Computed values

* (110) Al<sub>3</sub>Fe<sub>2</sub>Pt surface (P4/mmm, #123), 8.2 Å slab: LDA WF 4.86 eV
* Fe2NiGa (I4/mmm), (100) surface, 5.2 Å film: r²SCAN WF 4.45 eV
* (0001) IrNi<sub>2</sub>Sc<sub>4</sub> surface (R-3m, #166), 21.5 Å slab: r²SCAN WF 2.66 eV
* UCoAl (P-62m), (10-10) surface, 5.6 Å film: GGA-PBEsol WF 3.10 eV
* (110) CoMn<sub>2</sub>Sn surface (F-43m, #216), 6.3 Å slab: GGA-PBEsol WF 4.49 eV
* (110) AgO<sub>2</sub>Sr surface (C2/m, #12), 14.3 Å slab: r²SCAN WF 5.37 eV
* (11-20) ordered AlP<sub>0.5</sub>As<sub>0.5</sub> surface (R-3m, #166), 9.0 Å slab: LDA WF 4.90 eV
* (10-10) AlAu<sub>2</sub>Hf surface (P6<sub>3</sub>/mmc, #194), 3.8 Å slab: HISS WF 4.09 eV